Simulation summary

Compound & Space group & System & Method & Remark & Result & lab value \\
\hline
LaYO$_2$(O$_2$) & Cm & - & r2SCAN & - & lattice thermal conductivity along the a axis at 300 K from the Boltzmann transport equation with r2SCAN 9.18 W m⁻¹ K⁻¹; κ$_{ph}$(300 K) parallel to b from the Peierls–Boltzmann equation at the r²SCAN level 9.16 W m⁻¹ K⁻¹; lattice thermal conductivity κ$_L$ in the c direction at 300 K from the phonon BTE with the r2SCAN functional 6.92 W m⁻¹ K⁻¹; κ-weighted median phonon MFP (r2SCAN, BTE, 300 K) 33.1 nm; isotope-pure κ$_{ph}$ at T = 300 K, averaged over directions (BTE, r2SCAN) 8.47 W m⁻¹ K⁻¹; Γ$_{4ph}$/Γ$_{total}$ of heat-carrying phonons at 300 K (r2SCAN, BTE) 4.8 % & - \\
strontium orthosilicate & C2/c & - & HSE06 & - & calculated E$_g$ 5.77 eV & - \\
CsW$_3$Br$_3$Cl$_4$ & R3 & - & HSE06 & - & calculated minimum direct band gap 4.24 eV; calculated band gap with SOC 3.96 eV & - \\
V-phase Sc$_2$AlSi$_2$(210) surface & - & - & PBEsol & - & electron work function 4.35 eV & - \\
GaAl$_2$As$_3$ (gallium aluminum arsenide) & Imm2 & - & r2SCAN & - & calculated density 4.22 g/cc; energy relative to competing phases 3 meV per atom; cohesive energy (E$_{coh}$) 3.67 eV per atom & - \\
K$_2$Ge$_2$O$_3$ & I2$_1$3 & - & r2SCAN+rVV10 & - & E$_{form}$ -1.64 eV per atom & - \\
CuZnVO$_4$(OH) & P2$_1$2$_1$2$_1$ & - & r2SCAN & - & E$_{form}$ -1.69 eV per atom & - \\
AgAs$_2$ (silver arsenide) & Pca2$_1$ & - & HSE06 & - & calculated minimum direct band gap 1.08 eV; calculated density 6.09 g/cc; energy relative to competing phases 16 meV per atom & - \\
aluminum fluoride & Im$\bar{3}$ & temperature: 300, grain: 1 & r2SCAN & - & lattice thermal conductivity along the most conductive direction at 300 K (BTE, r2SCAN) 15.13 W m⁻¹ K⁻¹; isotope-pure κ$_{ph}$ at T = 300 K, averaged over directions (BTE, r2SCAN) 15.13 W m⁻¹ K⁻¹; Γ$_{4ph}$/Γ$_{total}$ of heat-carrying phonons at 300 K (r2SCAN, BTE) 6.4 %; κ-weighted median phonon MFP (r2SCAN, BTE, 300 K) 9.3 nm; lattice thermal conductivity along the a axis at 300 K from the Boltzmann transport equation with r2SCAN 15.13 W m⁻¹ K⁻¹; κ$_{ph}$(300 K) parallel to b from the Peierls–Boltzmann equation at the r²SCAN level 15.13 W m⁻¹ K⁻¹ & AlF3 (phase not stated): thermal conductivity = 0.31 W/(m K) (cross-plane, 0.194-0.544 um film on sapphire) \\
Cd$_4$Te$_3$S & R3m & - & G0W0@r2SCAN (with r2SCAN's spin-orbit coupling added) & - & calculated E$_g$^dir (G0W0+SOC) 1.02 eV; calculated energy of the minimum direct gap above E$_g$ in G₀W₀ with SO coupling 0.00 eV & - \\
PdSb4O6 & Fd-3m & - & r2SCAN+rVV10 & - & volume per atom 15.6 Å^3/atom & - \\
Pt$_2$Te$_3$ (platinum telluride) & R$\bar{3}$m & spin-orbit: if heavy & the Boltzmann equation for a metal (r2SCAN, scaled by Ziman's formula, with PBEsol's spin-orbit correction) & - & electrical resistivity due to phonon scattering at 77 K in the Ziman approximation, using r2SCAN with any correction for spin-orbit interaction 6.43 uOhm cm & - \\
Zn$_4$Se$_3$S & P$\bar{4}$3m & - & r2SCAN & - & calculated minimum direct band gap 2.01 eV & - \\
HfZr$_2$N$_4$ (hafnium zirconium nitride) & I$\bar{4}$2d & - & r2SCAN & - & calculated density 9.01 g/cc; energy relative to competing phases 71 meV per atom; cohesive energy (E$_{coh}$) 7.04 eV per atom & - \\
AgCu2Sc3TeSe5 & P31m & (11-22) surface & r2SCAN & - & surface energy 0.33 J m⁻² & - \\
Rb$_4$ZnP$_2$ (rubidium zinc phosphide) & R$\bar{3}$m & - & G0W0@r2SCAN, with spin-orbit coupling where it matters, at 300 K & - & electron DOS effective mass (G0W0) 0.29 mₑ & - \\
Zn$_4$InPTe$_4$ & R3m & - & an independent-particle absorption spectrum (r2SCAN, shifted to HSE06+D3's gap) & - & calculated blueshift of the optical absorption onset from the electronic band gap 0.16 eV & - \\
Ca$_3$Ti$_2$O$_7$ (calcium titanium oxide) & Cmc2$_1$ & - & r2SCAN & - & volume per atom 11.9 Å^3/atom & - \\
Cu$_3$TeSe$_2$ & Imm2 & spin-orbit: if heavy & Eliashberg theory (on r2SCAN's linear response, with PBEsol's spin-orbit correction) & - & ξ$_0$ (clean limit, r2SCAN + any SOC correction) 342 nm; relative width of the superconducting gap distribution on the Fermi surface in r2SCAN, with any spin-orbit coupling correction 30 %; λ$_{ep}$⟨(ħω)²⟩ in r²SCAN, including any correction for spin–orbit coupling 103 meV² & - \\
Zn$_{11}$SiSb$_{10}$ & P1 & temperature: 600, bands: hse06, carriers: holes, doping: 19 & AMSET without the carriers' screening of phonons (r2SCAN's bands fitted to HSE06's, with spin-orbit coupling) & - & relative contribution of polar optical phonons to hole scattering in the pure crystal at 600 K 90 %; Fröhlich scattering rate for holes in the pristine material at 600 K 24.5 per ps; AMSET electrical conductivity at 600 K for a hole concentration of 10¹⁹ cm⁻³ 212 S/cm; p-type Seebeck coefficient S (10¹⁹ cm⁻³, 600 K, AMSET) 320 μV K⁻¹ & - \\
Zr2CoNiGeSb & P21/m & - & r2SCAN & - & maximum atomic magnetic moment μ$_{max}$ 1.11 Bohr magnetons; magnetisation μ$_{0M}$ 0.00 T; magnitude of the spin polarization at the Fermi level 0.00 %; energy of the lowest non-ferromagnetic order relative to the ferromagnetic state -14 meV per magnetic atom & - \\
Y$_4$BiTe$_4$ (yttrium bismuth telluride) & P$\bar{3}$m1 & - & r2SCAN+rVV10 & - & volume per atom 32.6 Å^3/atom & - \\
Ge$_2$SbAsSe$_2$ & P3m1 & - & r2SCAN & - & E$_{form}$ -0.12 eV per atom & - \\
aluminum monotelluride & P6$_3$/mmc & temperature: 300, mass of: Al, mass: 114.8 & Boltzmann equation in r2SCAN+rVV10, with Al's mass set to 114.8 & - & relative coherence contribution to the lattice thermal conductivity at 300 K (BTE, r2SCAN, one element's mass changed) 0.24 %; four-phonon contribution to the total scattering rate of heat-carrying phonons at 300 K with one element's mass modified (BTE, r2SCAN) 13.5 %; mean free path above which phonons carry half of the heat at 300 K (Boltzmann transport equation, r²SCAN, altered mass for one element) 136.0 nm; κ$_L$ along a at 300 K (BTE, r2SCAN, one element's mass modified) 14.32 W m⁻¹ K⁻¹; phonon thermal conductivity along the b axis at T = 300 K from r²SCAN Boltzmann transport calculations with the mass of one atomic species modified 14.32 W m⁻¹ K⁻¹; phonon thermal conductivity in the c direction at 300 K from the BTE with r2SCAN force constants and one element assigned a different mass 1.43 W m⁻¹ K⁻¹ & - \\
Y$_2$GeI$_2$ & R$\bar{3}$m & temperature: 300 & r2SCAN+D4 & - & lattice thermal conductivity κ$_L$ in the c direction at 300 K from the phonon BTE with the r2SCAN functional 0.69 W m⁻¹ K⁻¹ & - \\
α-ruthenium tetraphosphide & - & - & r2SCAN & - & compression modulus 157 GPa & - \\
V6PdBe & Pm-3 & - & r2SCAN & - & net spin moment 0.00 μB/atom & - \\
ZrTeSe$_2$ & P2$_1$/c & - & HSE06 & - & calculated minimum direct band gap 1.30 eV; calculated band gap with SOC 1.01 eV & - \\
Nb$_2$B (niobium boride) & Cmcm & spin-orbit: if heavy & linear response in r2SCAN & - & dimensionless e-ph coupling constant 0.42 & - \\
HfSnS3 & Pnma & - & HSE06+D3 & - & calculated E$_g$ 1.40 eV & - \\
LiSiB$_6$ & Imma & - & MPB, on r2SCAN+rVV10 with the gap of HSE06 & the shortest wavelength that was tried & min. wavelength for anomalous dispersion (negative β$_2$) in a waveguide 648 nm & - \\
VCo & Pmma & no spin & r2SCAN & - & calculated density 7.95 g/cc; cohesive energy (E$_{coh}$) 4.70 eV per atom; DOS at E$_F$ 1.177 per eV per atom & - \\